DFT results

GaAlAsSb (space group Pmm2), Pb substituting for Ga, 1 in 8 by DFT-PBEsol → length of lattice vector a 4.201 Å, cell parameter along the b axis 4.226 Å, lattice parameter c 5.960 Å, average bond length at the dopant site (4 nearest neighbors) 2.818 Å, atomic volume change ΔΩ/Ω0 2.522 %
α-Co, (0001) surface plane, 8.0 Å thick by DFT-PBE → density of states N(E) averaged over approximately EF ± 0.2 eV 0.746 states/eV per atom, spin polarisation near the Fermi level -60.12 %, maximum local spin moment 1.820 μ_B
CdZnTe2 (space group P3m1), (11-20) surface plane, 4.4 Å thick by PET-OMAD-S (machine-learned potential) → surface energy 0.2 J/m^2
Rb2LiFeF6 (space group P-3m1) by DFT-PBEsol (remark: doubtful: it includes the strain energy of another functional's geometry) → E_form -2.7 eV/atom
Sr2HfSnO6 (space group I4/m), (100) surface, 8.7 Å film by DFT-PBE → electron affinity χ 3.5 eV
HfNbN2 (space group C2/m), (010) surface plane, 7.7 Å thick by DFT (r2SCAN) → workfunction 4.1 eV
LaTe2 (space group Pma2), (100) surface, 20.3 Å film by vdW-DF → workfunction 4.4 eV
NbPtSSe3 (space group P3m1), S(i)^{0}, vs. pure elements, 24 atoms/cell by DFT (LDA) (remark: doubtful: it includes the strain energy of another functional's geometry) → E_f 0.5 eV
β-BiI, Se(I) (site 2 of 2), 1/12 substitution by r²SCAN+D3(BJ)-ATM (remark: doubtful: it includes the strain energy of another functional's geometry) → substitution energy E_sub 1.0 eV
Pb5Se3Te2 (space group C2/m), (100) surface plane, 6.5 Å thick by DFT-PBE → electron affinity χ 4.2 eV
PtNiAl2 (space group I4/mmm), (100) surface, 10.4 Å film by DFT-PBEsol → workfunction 4.8 eV
Si2CGe (space group P3m1), (11-20) surface plane, 3.4 Å thick by DFT-PBE (remark: doubtful: it includes the strain energy of another functional's geometry) → surface energy 0.4 J/m^2